DFT results

Crystal	Symmetry	Case	experimental value	Theory	Result
tetragonal Pt2Cu3Al5	P4/mmm	uniaxially strained by +1.2% along [110]	-	DFT (r2SCAN)	lattice constant a 3.103 Å; lattice constant c 14.16 Å; crystallographic density Dx 8.717 g/cm^3; mean distance to the closest neighbouring atom 2.584 Å; minimum first-shell distance around Al 2.565 Å; longest Al–neighbour distance in the first coordination sphere 3.103 Å
orthorhombic Bi2MoO6	Aea2	-	Bi2MoO6 (γ, Pca21): density 8.25 g/cm³ (X-ray density, X-ray diffraction)	DFT (PBEsol)	lattice constant a 5.532 Å; length of lattice vector b 16.22 Å; lattice constant c 5.527 Å; crystallographic density Dx 8.170 g/cm^3; mean distance to the closest neighbouring atom 1.975 Å
NaAu3ZrTe4	P-42m	-	-	hybrid DFT (HSE06)	lattice constant a 6.239 Å; lattice constant c 7.106 Å; crystallographic density Dx 7.297 g/cm^3; mean distance to the closest neighbouring atom 2.793 Å; minimum first-shell distance around Zr 2.816 Å; longest Zr–neighbour distance in the first coordination sphere 3.120 Å
α-MoB2	P6/mmm	-	a = 3.05, c = 3.113 Å (AlB2 type), density 7.78 g/cm³ (hexagonal, theoretical density)	DFT (r2SCAN)	lattice constant a 3.017 Å; lattice constant c 3.324 Å; crystallographic density Dx 7.451 g/cm^3; mean distance to the closest neighbouring atom 1.964 Å; minimum first-shell distance around Mo 2.408 Å; longest Mo–neighbour distance in the first coordination sphere 2.408 Å
MgGaF5	C2/c	-3.6% biaxial strain in the (100) plane	-	hybrid DFT (HSE06)	lattice constant a 8.381 Å; length of lattice vector b 5.786 Å; lattice constant c 7.191 Å; crystallographic density Dx 4.003 g/cm^3; mean distance to the closest neighbouring atom 1.858 Å; minimum first-shell distance around F 1.830 Å
Ti4N3	I4/mmm	at 2.5 GPa	-	DFT (r2SCAN)	lattice constant a 4.201 Å; lattice constant c 8.482 Å; crystallographic density Dx 5.179 g/cm^3; mean distance to the closest neighbouring atom 2.059 Å; minimum first-shell distance around N 2.001 Å; longest N–neighbour distance in the first coordination sphere 2.121 Å
Mo4GaGeC2	P-6m2	-	-	DFT (r2SCAN)	lattice constant a 3.108 Å; lattice constant c 12.73 Å; crystallographic density Dx 8.574 g/cm^3; mean distance to the closest neighbouring atom 2.271 Å; minimum first-shell distance around Ge 2.685 Å; longest Ge–neighbour distance in the first coordination sphere 2.685 Å
Ba2ScBiN6	P4/mmm	+0.8% uniaxial strain along [110]	-	DFT (r2SCAN)	lattice constant a 4.344 Å; lattice constant c 8.567 Å; crystallographic density Dx 6.294 g/cm^3; mean distance to the closest neighbouring atom 2.325 Å; minimum first-shell distance around Sc 2.125 Å; longest Sc–neighbour distance in the first coordination sphere 2.172 Å